formula, space group, theory, result
Sn2HfBr8, #12, rev-vdW-DF2, crystal density 4.716 g/cm^3; average nearest-neighbor distance 2.664 Å; a 12.64 Å; length of lattice vector b 9.517 Å; cell length c 6.526 Å; angle β between the conventional lattice vectors a and c 108.9 deg
Ga7N3As3Sb, #44, r2SCAN, crystal density 5.795 g/cm^3; average nearest-neighbor distance 2.218 Å; a 3.678 Å; length of lattice vector b 3.729 Å; cell length c 36.63 Å; mean radius of the first coordination shell around the gallium site 2.199 Å
Mg3AlSn4, #47, r2SCAN, crystal density 5.180 g/cm^3; average nearest-neighbor distance 3.120 Å; a 4.232 Å; length of lattice vector b 4.585 Å; cell length c 9.495 Å; Al-site bond length averaged over the 12 nearest neighbours 3.185 Å
SrZnF4, #63, r2SCAN, crystal density 4.486 g/cm^3; average nearest-neighbor distance 2.084 Å; a 4.117 Å; length of lattice vector b 14.89 Å; cell length c 5.531 Å; Zn-site bond length averaged over the 6 nearest neighbours 2.014 Å